First-principles data

a single Ru adatom on two layers of pseudomorphic Co on Cu(111) | DFT-PBEsol (remark: not checked against measurements; the added element's arrangement is assumed) | lowest-barrier direction's hop activation energy: 0.119 eV